First-principles data

When Mn2Fe3W(PO4)6 (space group R3) is calculated with r2SCAN+U, the other spins edge below the valence band top is 0.86 eV and the other spins edge above the conduction band bottom is 0.21 eV.
We ran DFT (r2SCAN) on Ca2Pd3Sb4 (space group I4/mmm, tetragonal) and found that its interband ε2 (0.5 eV) is 68, its interband ε2 (0.75 eV) is 47, its interband ε2 (1 eV) is 36, its interband ε2 (1.25 eV) is 25, its interband ε2 (1.5 eV) is 20 and its interband ε2 (2 eV) is 9.0.